Calculated properties

yttrium(III) fluoride [Pm-3m, No. 221], Sn at the Y position (Sn<sub>Y</sub>), 1 out of 8 by PBE => substitution energy 7.8 eV